Simulation summary

## HfTaGe in Ima2
r2SCAN-L results
formation energy per atom: -0.45 eV/atom

## I₆NaRb₂Rh in P3̄m1, No. 164
optB88-vdW results
formation energy per atom: -1.29 eV/atom

## ordered ZrS₁.₂₅Te₀.₇₅ in P3m1, No. 156
optB88-vdW results
remark: doubtful: it includes the strain energy of another functional's geometry
formation energy per atom: -1.43 eV/atom

## Al₂MgO₆Zr in P3̄m1, No. 164
DFT (PBEsol) results
formation energy per atom: -3.00 eV/atom

## rhombohedral AlBiO₃
r2SCAN+D3(BJ)-ATM results
formation energy per atom: -2.31 eV/atom

## AgAlBr₆Rb₂ in Fm3̄m, No. 225
PBEsol+D3(BJ) results
formation energy per atom: -1.55 eV/atom

## AsB₄InPSb₃ in P1, No. 1
PET-OMAD-S (machine-learned potential) results
formation energy per atom: 0.26 eV/atom

## CdMgSSe in R3m, No. 160
HSE06 hybrid DFT results
formation energy per atom: -1.11 eV/atom

## ZrRuCuZn in Pmmm
SG4 results
formation energy per atom: -0.21 eV/atom

## Ag₂AuInSn₂ in P4̄m2, No. 115
r2SCAN meta-GGA results
formation energy per atom: 0.06 eV/atom

## Ga₅InN₆ in P3m1, No. 156
PET-OMat-S+D3(BJ) (machine-learned potential) results
formation energy per atom: -0.48 eV/atom

## CV₆Zn₂ in I4/mmm, No. 139
vdW-DF3-opt1 results
formation energy per atom: -0.14 eV/atom

## Br₃Cs₂CuFr₂ in Cmmm, No. 65
DFT (PBEsol) results
formation energy per atom: -1.22 eV/atom

## Ca₂O₆ScTa in P4/mmm, No. 123
HSE06 hybrid DFT results
formation energy per atom: -3.17 eV/atom

## NiRhTaZn in I4̄m2, No. 119
r2SCAN+rVV10 results
formation energy per atom: -0.43 eV/atom

## lithium gallium sulfide in I4̄2d, No. 122
MS2 results
remark: doubtful: it includes the strain energy of another functional's geometry
formation energy per atom: -1.12 eV/atom